Relaxed structures from a DFT study of interstitial O at the 1/2⟨110⟩ 60° dislocation in Au (Fm-3m)

They can include metastable forms and reference structures, such as a clean host or a free molecule. Learned potentials proposed many of the starting structures, and made any amorphous part.

The defect in the dipole's cell (Au630O), relaxed in PBEsol with the first 423 atoms held:
631
Lattice="43.9403 0 -0.7218 1.2405 28.2963 0.7132 0 0 8.6613" pbc="T T T"
Au 20.598 1.246 -0.286
Au 22.343 3.484 -0.265
Au 42.462 10.467 -0.264
Au 44.093 12.923 -0.321
Au 29.203 5.614 -0.243
Au 34.266 5.583 -0.192
Au 24.117 5.735 -0.234
Au 30.933 7.942 -0.177
Au 25.957 8.037 -0.189
Au 40.888 8.031 -0.162
Au 37.557 10.347 -0.157
Au 41.219 1.049 -0.068
Au 39.33 5.637 -0.109
Au 35.922 7.942 -0.146
Au 27.719 10.375 -0.126
Au 42.842 3.41 -0.025
Au 24.541 12.894 -0.036
Au 21.354 15.452 0.074
Au 19.93 20.302 0.224
Au 3.418 10.666 0.269
Au 1.867 8.208 0.388
Au 1.799 15.387 0.369
Au 20.11 27.293 0.397
Au 0.494 5.775 0.713
Au 44.384 24.811 0.692
Au 2.457 1.239 0.805
Au 4.097 3.591 0.917
Au 23.183 1.144 1.118
Au 7.662 1.351 1.085
Au 18.012 1.334 1.193
Au 12.848 1.4 1.218
Au 24.919 3.391 1.15
Au 19.751 3.582 1.217
Au 31.735 5.588 1.218
Au 26.666 5.664 1.198
Au 21.545 5.822 1.233
Au 5.761 5.899 1.224
Au 43.357 8.107 1.224
Au 40.011 10.398 1.245
Au 41.647 12.837 1.196
Au 43.294 15.285 1.17
Au 9.334 3.659 1.262
Au 14.542 3.7 1.284
Au 36.798 5.597 1.295
Au 16.305 5.97 1.303
Au 33.429 7.931 1.283
Au 28.44 7.978 1.257
Au 38.409 7.977 1.301
Au 23.492 8.119 1.263
Au 18.646 8.322 1.307
Au 30.175 10.324 1.317
Au 35.1 10.313 1.308
Au 25.274 10.454 1.323
Au 43.805 1.14 1.448
Au 40.27 3.332 1.357
Au 41.872 5.698 1.374
Au 11.007 5.981 1.366
Au 9.122 8.33 1.445
Au 13.89 8.419 1.369
Au 20.42 10.669 1.357
Au 15.572 10.831 1.417
Au 22.11 13.006 1.426
Au 10.721 10.801 1.496
Au 12.356 13.234 1.533
Au 17.24 13.196 1.471
Au 18.917 15.545 1.533
Au 4.005 22.616 1.545
Au 2.067 27.171 1.468
Au 5.866 10.718 1.619
Au 7.485 13.149 1.627
Au 9.132 15.587 1.625
Au 14.023 15.634 1.564
Au 20.619 17.889 1.6
Au 10.79 18.008 1.618
Au 15.715 18.008 1.606
Au 7.477 20.34 1.625
Au 12.456 20.394 1.639
Au 9.081 22.722 1.625
Au 5.604 24.982 1.56
Au 7.237 27.334 1.633
Au 4.296 8.295 1.67
Au 4.246 15.476 1.737
Au 5.88 17.917 1.686
Au 2.531 20.204 1.712
Au 17.445 20.357 1.665
Au 14.144 22.739 1.703
Au 19.211 22.674 1.725
Au 10.732 25.063 1.705
Au 0.971 10.565 1.813
Au 2.598 13.026 1.765
Au 0.98 17.745 1.847
Au 20.953 24.951 1.775
Au 15.841 25.058 1.786
Au 22.688 27.201 1.808
Au 12.407 27.382 1.825
Au 17.54 27.356 1.858
Au 43.414 27.073 2.108
Au 1.488 3.501 2.22
Au 3.093 5.848 2.314
Au 5.052 1.319 2.366
Au 20.598 1.246 2.601
Au 10.262 1.38 2.627
Au 22.343 3.484 2.622
Au 6.723 3.623 2.591
Au 29.203 5.614 2.644
Au 42.462 10.467 2.623
Au 44.093 12.923 2.566
Au 15.429 1.388 2.66
Au 11.938 3.695 2.737
Au 17.148 3.66 2.698
Au 34.266 5.583 2.695
Au 24.117 5.735 2.653
Au 18.942 5.908 2.709
Au 30.933 7.942 2.711
Au 35.922 7.942 2.741
Au 25.957 8.037 2.698
Au 40.888 8.031 2.725
Au 21.054 8.219 2.725
Au 37.557 10.347 2.73
Au 41.219 1.049 2.819
Au 39.33 5.637 2.779
Au 8.383 5.939 2.796
Au 13.651 5.997 2.784
Au 11.514 8.386 2.846
Au 16.263 8.397 2.781
Au 27.719 10.375 2.761
Au 22.843 10.556 2.78
Au 17.998 10.77 2.828
Au 42.842 3.41 2.863
Au 13.146 10.839 2.897
Au 24.541 12.894 2.851
Au 19.678 13.114 2.891
Au 14.798 13.238 2.943
Au 1.439 22.538 2.922
Au 3.031 24.902 2.941
Au 6.713 8.3 2.967
Au 8.297 10.752 2.992
Au 9.92 13.196 3.019
Au 21.354 15.452 2.961
Au 11.576 15.624 3.033
Au 16.472 15.608 2.99
Au 18.173 17.963 3.049
Au 6.548 22.679 3.028
Au 4.653 27.264 2.984
Au 5.044 13.1 3.134
Au 6.69 15.538 3.118
Au 8.333 17.971 3.086
Au 13.252 18.023 3.052
Au 4.998 20.283 3.091
Au 19.93 20.302 3.111
Au 9.963 20.378 3.069
Au 14.952 20.387 3.098
Au 11.613 22.74 3.112
Au 8.168 25.039 3.072
Au 3.418 10.666 3.156
Au 3.428 17.845 3.199
Au 16.676 22.719 3.165
Au 18.393 25.019 3.232
Au 13.289 25.069 3.204
Au 9.827 27.364 3.191
Au 1.867 8.208 3.275
Au 1.799 15.387 3.256
Au 20.11 27.293 3.284
Au 14.975 27.384 3.3
Au 0.494 5.775 3.6
Au 44.384 24.811 3.579
Au 2.457 1.239 3.692
Au 4.097 3.591 3.804
Au 23.183 1.144 4.005
Au 7.662 1.351 3.972
Au 24.919 3.391 4.037
Au 18.012 1.334 4.08
Au 12.848 1.4 4.105
Au 19.751 3.582 4.104
Au 9.334 3.659 4.149
Au 31.735 5.588 4.105
Au 26.666 5.664 4.085
Au 21.545 5.822 4.12
Au 5.761 5.899 4.111
Au 28.44 7.978 4.144
Au 43.357 8.107 4.111
Au 40.011 10.398 4.132
Au 41.647 12.837 4.083
Au 43.294 15.285 4.057
Au 40.27 3.332 4.244
Au 14.542 3.7 4.171
Au 36.798 5.597 4.182
Au 16.305 5.97 4.191
Au 33.429 7.931 4.17
Au 38.409 7.977 4.188
Au 23.492 8.119 4.15
Au 18.646 8.322 4.194
Au 30.175 10.324 4.204
Au 35.1 10.313 4.195
Au 25.274 10.454 4.21
Au 20.42 10.669 4.245
Au 43.805 1.14 4.335
Au 41.872 5.698 4.261
Au 11.007 5.981 4.253
Au 9.122 8.33 4.332
Au 13.89 8.419 4.257
Au 15.572 10.831 4.304
Au 22.11 13.006 4.313
Au 10.721 10.801 4.383
Au 12.356 13.234 4.42
Au 17.24 13.196 4.358
Au 18.917 15.545 4.42
Au 4.005 22.616 4.433
Au 5.604 24.982 4.447
Au 2.067 27.171 4.355
Au 5.866 10.718 4.506
Au 7.485 13.149 4.514
Au 9.132 15.587 4.512
Au 14.023 15.634 4.451
Au 20.619 17.889 4.487
Au 10.79 18.008 4.505
Au 15.715 18.008 4.493
Au 7.477 20.34 4.512
Au 12.456 20.394 4.526
Au 9.081 22.722 4.512
Au 7.237 27.334 4.52
Au 4.296 8.295 4.557
Au 4.246 15.476 4.624
Au 5.88 17.917 4.573
Au 2.531 20.204 4.599
Au 17.445 20.357 4.552
Au 14.144 22.739 4.59
Au 19.211 22.674 4.612
Au 10.732 25.063 4.592
Au 0.971 10.565 4.7
Au 2.598 13.026 4.652
Au 0.98 17.745 4.734
Au 20.953 24.951 4.662
Au 15.841 25.058 4.673
Au 22.688 27.201 4.695
Au 12.407 27.382 4.712
Au 17.54 27.356 4.746
Au 43.414 27.073 4.996
Au 1.488 3.501 5.107
Au 3.093 5.848 5.201
Au 5.052 1.319 5.253
Au 20.598 1.246 5.488
Au 10.262 1.38 5.514
Au 15.429 1.388 5.547
Au 22.343 3.484 5.51
Au 6.723 3.623 5.478
Au 29.203 5.614 5.531
Au 24.117 5.735 5.54
Au 42.462 10.467 5.51
Au 44.093 12.923 5.453
Au 11.938 3.695 5.624
Au 17.148 3.66 5.586
Au 34.266 5.583 5.582
Au 18.942 5.908 5.596
Au 30.933 7.942 5.598
Au 35.922 7.942 5.628
Au 25.957 8.037 5.586
Au 40.888 8.031 5.612
Au 21.054 8.219 5.612
Au 37.557 10.347 5.617
Au 27.719 10.375 5.648
Au 41.219 1.049 5.706
Au 39.33 5.637 5.666
Au 8.383 5.94 5.683
Au 13.651 5.997 5.671
Au 11.514 8.386 5.733
Au 16.263 8.397 5.668
Au 22.843 10.556 5.667
Au 17.998 10.77 5.715
Au 24.541 12.894 5.738
Au 42.842 3.41 5.75
Au 13.145 10.839 5.784
Au 19.678 13.114 5.778
Au 14.798 13.238 5.83
Au 21.354 15.452 5.848
Au 1.439 22.538 5.809
Au 3.031 24.902 5.828
Au 6.713 8.3 5.855
Au 8.297 10.752 5.879
Au 9.92 13.196 5.906
Au 11.576 15.624 5.92
Au 16.472 15.608 5.877
Au 13.252 18.023 5.939
Au 18.173 17.963 5.936
Au 6.548 22.679 5.916
Au 4.653 27.264 5.871
Au 3.418 10.666 6.043
Au 5.044 13.1 6.021
Au 6.69 15.538 6.005
Au 8.333 17.971 5.973
Au 4.998 20.283 5.978
Au 19.93 20.302 5.998
Au 9.963 20.378 5.956
Au 14.952 20.387 5.985
Au 11.613 22.74 5.999
Au 8.168 25.039 5.959
Au 1.799 15.387 6.143
Au 3.428 17.845 6.086
Au 16.676 22.719 6.052
Au 18.393 25.019 6.119
Au 13.289 25.069 6.091
Au 9.827 27.364 6.078
Au 1.867 8.208 6.162
Au 20.11 27.293 6.171
Au 14.975 27.384 6.187
Au 0.494 5.775 6.487
Au 44.384 24.811 6.466
Au 2.457 1.239 6.579
Au 4.097 3.591 6.692
Au 23.183 1.144 6.893
Au 7.662 1.351 6.859
Au 24.919 3.391 6.925
Au 43.294 15.285 6.944
Au 18.012 1.334 6.968
Au 12.848 1.4 6.992
Au 19.751 3.582 6.991
Au 9.334 3.659 7.037
Au 31.735 5.588 6.992
Au 26.666 5.664 6.973
Au 21.545 5.822 7.007
Au 5.761 5.899 6.998
Au 28.44 7.978 7.031
Au 23.492 8.119 7.038
Au 43.357 8.107 6.999
Au 40.011 10.398 7.019
Au 41.647 12.837 6.971
Au 40.27 3.332 7.131
Au 14.542 3.7 7.058
Au 36.798 5.597 7.069
Au 41.872 5.698 7.149
Au 11.007 5.981 7.14
Au 16.305 5.97 7.078
Au 33.429 7.931 7.057
Au 38.409 7.977 7.075
Au 18.646 8.322 7.081
Au 13.89 8.419 7.144
Au 30.175 10.324 7.091
Au 35.1 10.313 7.083
Au 25.274 10.454 7.098
Au 20.42 10.669 7.131
Au 43.805 1.14 7.223
Au 9.122 8.33 7.219
Au 15.572 10.831 7.191
Au 22.11 13.006 7.2
Au 17.24 13.196 7.245
Au 2.067 27.171 7.242
Au 10.721 10.801 7.27
Au 12.356 13.234 7.307
Au 18.917 15.545 7.307
Au 14.023 15.634 7.338
Au 4.005 22.616 7.32
Au 5.604 24.982 7.334
Au 4.296 8.295 7.444
Au 5.866 10.718 7.393
Au 7.485 13.149 7.402
Au 9.132 15.587 7.399
Au 20.619 17.889 7.374
Au 10.79 18.008 7.392
Au 15.715 18.008 7.38
Au 7.477 20.34 7.399
Au 12.456 20.394 7.413
Au 17.445 20.357 7.439
Au 9.081 22.722 7.399
Au 7.237 27.334 7.407
Au 2.598 13.026 7.539
Au 4.246 15.476 7.511
Au 5.88 17.917 7.461
Au 2.531 20.204 7.486
Au 14.144 22.739 7.477
Au 19.211 22.674 7.499
Au 20.953 24.951 7.549
Au 10.732 25.063 7.479
Au 0.971 10.565 7.586
Au 0.98 17.745 7.621
Au 15.841 25.058 7.56
Au 22.688 27.201 7.582
Au 12.407 27.382 7.599
Au 17.54 27.356 7.633
Au 43.414 27.073 7.883
Au 1.488 3.502 7.994
Au 5.052 1.319 8.14
Au 3.093 5.848 8.088
Au 10.262 1.38 8.401
Au 15.429 1.388 8.434
Au 6.723 3.623 8.365
Au 11.938 3.695 8.511
Au 17.148 3.66 8.472
Au 18.942 5.908 8.483
Au 21.054 8.219 8.499
Au 8.383 5.939 8.569
Au 13.651 5.997 8.558
Au 11.514 8.386 8.62
Au 16.263 8.397 8.555
Au 22.843 10.556 8.554
Au 17.998 10.77 8.602
Au 6.713 8.3 8.741
Au 13.146 10.839 8.671
Au 19.678 13.114 8.665
Au 14.798 13.238 8.717
Au 1.439 22.538 8.695
Au 3.031 24.902 8.715
Au 8.297 10.752 8.766
Au 9.92 13.196 8.793
Au 11.576 15.624 8.807
Au 16.472 15.608 8.764
Au 13.252 18.023 8.826
Au 18.173 17.963 8.823
Au 9.963 20.378 8.843
Au 6.548 22.679 8.802
Au 8.168 25.039 8.846
Au 4.653 27.264 8.757
Au 5.044 13.1 8.908
Au 6.69 15.538 8.892
Au 8.333 17.971 8.86
Au 4.998 20.283 8.865
Au 14.952 20.387 8.872
Au 11.613 22.74 8.886
Au 16.676 22.719 8.939
Au 3.428 17.845 8.973
Au 18.393 25.019 9.006
Au 13.289 25.069 8.977
Au 9.827 27.364 8.965
Au 14.975 27.384 9.074
Au 30.912 0.934 -0.374
Au 25.758 1.069 -0.355
Au 36.037 0.951 -0.271
Au 27.487 3.331 -0.31
Au 32.595 3.251 -0.281
Au 37.703 3.281 -0.155
Au 39.206 12.776 -0.186
Au 40.853 15.212 -0.202
Au 42.48 17.648 -0.22
Au 32.636 10.293 -0.127
Au 29.41 12.725 -0.063
Au 34.315 12.672 -0.101
Au 35.983 15.091 -0.087
Au 37.617 17.555 -0.066
Au 31.086 15.063 -0.008
Au 26.218 15.238 0.039
Au 39.215 20.017 -0.038
Au 32.785 17.376 0.061
Au 27.916 17.591 0.102
Au 23.061 17.784 0.145
Au 34.472 19.824 0.087
Au 29.698 19.974 0.147
Au 24.858 20.115 0.199
Au 26.821 22.434 0.227
Au 37.566 22.392 0.159
Au 33.897 24.568 0.183
Au 21.739 22.596 0.272
Au 28.655 24.718 0.252
Au 39.168 24.718 0.345
Au 23.508 24.86 0.307
Au 35.593 26.919 0.301
Au 30.421 26.978 0.273
Au 25.258 27.111 0.332
Au 31.862 22.429 0.372
Au 40.817 27.016 0.548
Au 42.773 22.479 0.561
Au 33.47 0.927 1.098
Au 28.334 1.012 1.065
Au 30.05 3.274 1.139
Au 35.144 3.256 1.214
Au 38.624 0.985 1.282
Au 36.766 12.72 1.307
Au 38.418 15.164 1.303
Au 40.044 17.599 1.31
Au 41.615 20.03 1.276
Au 31.86 12.676 1.368
Au 26.974 12.802 1.394
Au 33.542 15.034 1.408
Au 35.212 17.466 1.443
Au 28.652 15.157 1.459
Au 23.787 15.341 1.502
Au 30.339 17.516 1.51
Au 32.076 19.889 1.542
Au 36.821 19.995 1.483
Au 34.842 22.308 1.541
Au 25.492 17.679 1.57
Au 27.288 20.027 1.62
Au 22.401 20.209 1.658
Au 29.375 22.39 1.671
Au 40.128 22.431 1.702
Au 24.276 22.508 1.696
Au 36.511 24.64 1.668
Au 31.233 24.709 1.715
Au 26.073 24.779 1.719
Au 33.024 26.907 1.709
Au 27.832 27.046 1.741
Au 38.188 26.961 1.84
Au 41.769 24.743 1.983
Au 30.917 0.943 2.517
Au 25.76 1.067 2.534
Au 36.038 0.949 2.616
Au 27.487 3.33 2.579
Au 32.597 3.252 2.607
Au 44.034 20.101 2.559
Au 37.704 3.28 2.732
Au 39.206 12.777 2.701
Au 40.853 15.213 2.686
Au 42.48 17.647 2.666
Au 32.636 10.294 2.761
Au 29.412 12.732 2.824
Au 34.316 12.676 2.789
Au 35.989 15.093 2.799
Au 37.629 17.563 2.82
Au 31.09 15.093 2.874
Au 26.219 15.238 2.926
Au 32.769 17.468 2.913
Au 39.214 20.024 2.85
Au 27.916 17.587 2.987
Au 23.059 17.783 3.032
Au 34.432 19.914 2.957
Au 29.698 19.956 3.033
Au 37.498 22.385 3.024
Au 24.852 20.112 3.086
Au 32.198 22.338 3.073
Au 26.818 22.434 3.108
Au 33.909 24.598 3.078
Au 28.63 24.736 3.136
Au 21.738 22.596 3.159
Au 39.133 24.7 3.231
Au 23.51 24.86 3.194
Au 35.595 26.917 3.189
Au 30.409 27.011 3.162
Au 25.259 27.11 3.219
Au 42.772 22.476 3.442
Au 40.803 27.006 3.434
Au 33.466 0.926 3.987
Au 28.335 1.005 3.96
Au 30.05 3.273 4.029
Au 35.143 3.255 4.101
Au 38.622 0.983 4.167
Au 31.859 12.683 4.25
Au 36.766 12.722 4.194
Au 38.419 15.163 4.191
Au 40.045 17.597 4.2
Au 41.619 20.025 4.159
Au 26.974 12.801 4.281
Au 33.539 15.052 4.277
Au 28.652 15.155 4.346
Au 35.212 17.472 4.297
Au 23.788 15.341 4.389
Au 30.337 17.512 4.398
Au 32.076 19.882 4.45
Au 36.826 19.989 4.357
Au 25.491 17.68 4.457
Au 27.285 20.028 4.504
Au 22.401 20.209 4.547
Au 34.834 22.301 4.458
Au 29.327 22.388 4.497
Au 31.223 24.714 4.522
Au 40.144 22.427 4.583
Au 24.276 22.508 4.58
Au 36.499 24.63 4.567
Au 26.071 24.777 4.611
Au 33.02 26.899 4.601
Au 27.83 27.042 4.639
Au 38.179 26.955 4.728
Au 41.778 24.742 4.865
Au 30.913 0.931 5.404
Au 25.758 1.067 5.422
Au 44.033 20.101 5.447
Au 36.03 0.947 5.5
Au 27.488 3.328 5.466
Au 32.594 3.251 5.495
Au 37.702 3.279 5.617
Au 32.636 10.295 5.646
Au 39.206 12.775 5.589
Au 40.853 15.211 5.574
Au 42.481 17.646 5.555
Au 29.41 12.726 5.711
Au 34.315 12.678 5.671
Au 35.982 15.095 5.684
Au 37.617 17.556 5.707
Au 39.219 20.012 5.736
Au 31.086 15.072 5.758
Au 26.219 15.239 5.813
Au 32.785 17.395 5.768
Au 34.476 19.827 5.817
Au 31.77 22.383 5.778
Au 27.917 17.594 5.872
Au 23.061 17.784 5.919
Au 29.693 19.978 5.919
Au 37.579 22.383 5.89
Au 24.858 20.115 5.973
Au 26.81 22.432 6.006
Au 21.74 22.596 6.045
Au 33.868 24.541 5.968
Au 28.648 24.714 6.026
Au 39.174 24.714 6.112
Au 23.508 24.859 6.081
Au 35.576 26.908 6.071
Au 30.416 26.979 6.059
Au 25.257 27.11 6.108
Au 42.78 22.476 6.333
Au 40.818 27.015 6.318
Au 28.334 1.001 6.844
Au 33.461 0.92 6.873
Au 30.049 3.271 6.914
Au 35.141 3.253 6.988
Au 41.62 20.026 7.048
Au 38.629 0.993 7.055
Au 31.86 12.675 7.138
Au 36.764 12.721 7.081
Au 38.415 15.161 7.077
Au 40.042 17.595 7.086
Au 26.975 12.805 7.168
Au 33.538 15.036 7.171
Au 28.652 15.157 7.233
Au 35.197 17.452 7.203
Au 36.827 19.964 7.249
Au 23.788 15.342 7.276
Au 30.335 17.479 7.286
Au 25.493 17.681 7.344
Au 32.062 19.65 7.32
Au 35.142 22.345 7.321
Au 27.291 20.029 7.394
Au 22.404 20.21 7.433
O 33.018 21.694 7.379
Au 29.368 22.389 7.43
Au 31.248 24.653 7.438
Au 36.577 24.693 7.45
Au 40.15 22.43 7.477
Au 24.272 22.509 7.471
Au 26.074 24.776 7.497
Au 33.015 26.88 7.483
Au 27.834 27.037 7.521
Au 38.209 26.982 7.614
Au 41.78 24.744 7.754
Au 44.033 20.103 8.336

The defect in the perfect supercell (Au243O), relaxed in PBEsol with the first 27 atoms held:
244
Lattice="22.5026 0 1.4436 12.5015 21.2157 1.4436 0 0 8.6613" pbc="T T T"
Au 5.834 4.715 1.444
Au 12.502 7.072 1.444
Au 8.334 4.715 2.887
Au 5.001 7.072 2.887
Au 25.003 7.072 2.887
Au 21.669 9.429 2.887
Au 5.834 4.715 4.331
Au 12.502 7.072 4.331
Au 19.169 9.429 4.331
Au 24.17 9.429 4.331
Au 20.836 11.787 4.331
Au 8.334 4.715 5.774
Au 5.001 7.072 5.774
Au 25.003 7.072 5.774
Au 21.669 9.429 5.774
Au 5.834 4.715 7.218
Au 12.502 7.072 7.218
Au 19.169 9.429 7.218
Au 24.17 9.429 7.218
Au 20.836 11.787 7.218
Au 8.334 4.715 8.661
Au 5.001 7.072 8.661
Au 25.003 7.072 8.661
Au 21.669 9.429 8.661
Au 19.169 9.429 10.105
Au 24.17 9.429 10.105
Au 20.836 11.787 10.105
Au 2.544 0.024 1.447
Au 7.511 0.002 1.445
Au 12.49 0.01 1.447
Au 17.48 0.033 1.44
Au 4.184 2.368 1.446
Au 9.17 2.361 1.445
Au 14.16 2.376 1.442
Au 19.172 2.351 1.436
Au 10.832 4.718 1.444
Au 15.831 4.745 1.441
Au 7.5 7.064 1.444
Au 17.504 7.084 1.442
Au 9.166 9.409 1.446
Au 14.166 9.447 1.444
Au 10.842 11.751 1.445
Au 15.832 11.801 1.443
Au 12.492 14.155 1.443
Au 14.171 16.517 1.438
Au 11.205 18.984 1.415
Au 0.002 0.001 2.876
Au 5.022 0.006 2.89
Au 9.999 0.003 2.887
Au 14.98 0.021 2.886
Au 20.003 -0.001 2.879
Au 1.668 2.36 2.884
Au 6.675 2.361 2.889
Au 11.664 2.365 2.887
Au 16.657 2.401 2.876
Au 21.669 2.373 2.888
Au 3.333 4.716 2.888
Au 13.332 4.728 2.886
Au 18.339 4.726 2.881
Au 23.335 4.725 2.887
Au 10.001 7.066 2.89
Au 15 7.094 2.884
Au 20.005 7.074 2.885
Au 6.662 9.415 2.893
Au 11.673 9.417 2.889
Au 16.668 9.443 2.884
Au 26.662 9.421 2.889
Au 8.327 11.746 2.9
Au 13.333 11.8 2.888
Au 18.337 11.788 2.886
Au 23.333 11.785 2.889
Au 28.309 11.752 2.892
Au 10.027 14.043 2.94
Au 29.941 14.037 2.891
Au 20.002 14.14 2.888
Au 25.002 14.142 2.893
Au 14.998 14.155 2.884
Au 31.667 16.142 2.878
Au 11.673 16.51 2.88
Au 16.671 16.501 2.886
Au 21.669 16.492 2.89
Au 26.674 16.503 2.894
O 31.72 18.258 2.899
Au 13.455 18.872 2.934
Au 18.356 18.857 2.887
Au 23.319 18.856 2.893
Au 28.294 18.871 2.888
Au 2.508 0.001 4.325
Au 7.515 0.002 4.331
Au 12.484 0.009 4.329
Au 4.169 2.36 4.329
Au 9.17 2.361 4.332
Au 14.158 2.381 4.325
Au 19.174 2.379 4.325
Au 10.835 4.715 4.332
Au 20.838 4.721 4.33
Au 15.829 4.752 4.324
Au 7.498 7.067 4.333
Au 17.504 7.088 4.326
Au 22.505 7.075 4.33
Au 9.167 9.414 4.338
Au 14.17 9.443 4.327
Au 10.848 11.752 4.347
Au 15.837 11.795 4.329
Au 25.828 11.783 4.337
Au 17.503 14.142 4.329
Au 22.503 14.139 4.335
Au 27.488 14.14 4.343
Au 12.508 14.155 4.339
Au 14.173 16.5 4.337
Au 19.172 16.493 4.33
Au 24.166 16.494 4.336
Au 29.165 16.498 4.335
Au 15.884 18.859 4.343
Au 20.839 18.853 4.331
Au 25.798 18.861 4.33
Au 17.45 0.112 4.36
Au 30.623 18.992 4.544
Au 33.33 18.872 5.747
Au 0.007 0.004 5.767
Au 5.022 0.006 5.767
Au 10.002 0.001 5.776
Au 14.951 0.043 5.778
Au 19.994 0.01 5.765
Au 1.671 2.362 5.768
Au 6.674 2.361 5.772
Au 11.666 2.364 5.775
Au 16.649 2.433 5.772
Au 21.671 2.355 5.768
Au 3.334 4.717 5.771
Au 13.334 4.728 5.775
Au 18.338 4.743 5.77
Au 23.337 4.716 5.771
Au 10.002 7.063 5.775
Au 14.998 7.098 5.773
Au 20.006 7.079 5.773
Au 6.667 9.43 5.776
Au 11.677 9.415 5.775
Au 16.669 9.441 5.774
Au 26.669 9.43 5.777
Au 8.335 11.788 5.777
Au 13.347 11.79 5.774
Au 18.337 11.787 5.774
Au 23.334 11.783 5.778
Au 28.336 11.787 5.78
Au 9.998 14.15 5.773
Au 15.006 14.146 5.774
Au 20.002 14.138 5.776
Au 25 14.139 5.783
Au 30.003 14.148 5.777
Au 11.646 16.526 5.766
Au 16.683 16.492 5.772
Au 21.663 16.491 5.777
Au 26.656 16.495 5.782
Au 31.659 16.512 5.756
Au 13.341 18.865 5.765
Au 18.365 18.854 5.771
Au 23.314 18.852 5.776
Au 28.216 18.88 5.819
Au 2.549 0.028 7.205
Au 7.512 0.002 7.215
Au 12.483 0.009 7.226
Au 17.454 0.107 7.183
Au 4.185 2.37 7.213
Au 9.17 2.36 7.217
Au 14.157 2.383 7.222
Au 19.174 2.38 7.21
Au 10.834 4.715 7.218
Au 20.839 4.722 7.212
Au 15.83 4.754 7.219
Au 7.499 7.067 7.216
Au 17.503 7.089 7.219
Au 22.504 7.075 7.216
Au 9.167 9.414 7.215
Au 14.169 9.443 7.222
Au 10.849 11.752 7.203
Au 15.838 11.796 7.22
Au 25.838 11.786 7.222
Au 17.504 14.143 7.22
Au 22.5 14.136 7.222
Au 27.508 14.147 7.224
Au 12.508 14.155 7.206
Au 14.175 16.5 7.202
Au 19.173 16.493 7.221
Au 24.152 16.489 7.224
Au 29.163 16.515 7.222
Au 15.89 18.859 7.195
Au 20.838 18.853 7.22
Au 25.766 18.858 7.226
Au 30.816 18.88 7.217
Au 21.673 2.376 8.648
Au 10.029 14.038 8.608
Au 13.472 18.879 8.599
Au 28.223 18.877 8.636
Au 5.03 0.01 8.659
Au 9.996 0.002 8.665
Au 14.982 0.022 8.665
Au 20.014 0.007 8.654
Au 0.09 0.103 8.654
Au 1.697 2.401 8.658
Au 6.679 2.362 8.661
Au 11.663 2.365 8.664
Au 16.657 2.401 8.665
Au 3.34 4.728 8.661
Au 13.333 4.729 8.662
Au 18.339 4.726 8.659
Au 23.337 4.726 8.657
Au 10 7.066 8.661
Au 15.001 7.096 8.662
Au 20.005 7.075 8.66
Au 6.662 9.415 8.66
Au 11.671 9.416 8.663
Au 16.669 9.445 8.663
Au 26.67 9.43 8.661
Au 8.328 11.746 8.656
Au 13.332 11.801 8.661
Au 18.338 11.787 8.663
Au 23.335 11.783 8.663
Au 28.337 11.789 8.664
Au 20.002 14.14 8.665
Au 24.999 14.139 8.665
Au 30.006 14.149 8.666
Au 14.997 14.155 8.662
Au 11.674 16.51 8.65
Au 16.672 16.501 8.66
Au 21.665 16.491 8.67
Au 26.656 16.495 8.666
Au 31.662 16.512 8.672
Au 18.358 18.856 8.66
Au 23.314 18.852 8.67
Au 33.336 18.876 8.66
Au 30.653 18.995 9.89
Au 20.834 4.717 10.101
Au 22.502 7.076 10.104
Au 25.829 11.783 10.106
Au 17.5 14.145 10.105
Au 22.503 14.139 10.109
Au 27.491 14.141 10.104
Au 19.168 16.495 10.107
Au 24.168 16.494 10.113
Au 29.168 16.502 10.108
Au 15.889 18.869 10.103
Au 20.837 18.853 10.107
Au 25.798 18.86 10.119
